Calculated properties

* Sc3SnB in Pm-3m, (110) facet: r²SCAN work function φ 2.48 eV
* AgSn2Se3 in Immm, (112) surface: r²SCAN+rVV10 work function φ 4.78 eV
* La4Sn2O in I4/mmm, (112) facet: r²SCAN work function φ 3.23 eV
* AgTe5 in Cmcm, (110) facet: r²SCAN+rVV10 work function φ 4.79 eV